{"compound": "tetragonal Sc5IrGa4", "space_group": "P4/mmm, No. 123", "method": "r²SCAN", "volume [Å³ per atom]": 18.2}
{"compound": "Na2ZnAlF7", "space_group": "Imma", "method": "r²SCAN", "average atomic basin volume of sodium from Bader analysis [Å³]": 9.0, "average atomic basin volume of zinc from Bader analysis [Å³]": 8.2, "average atomic basin volume of aluminum from Bader analysis [Å³]": 3.0, "average atomic basin volume of fluorine from Bader analysis [Å³]": 14.5}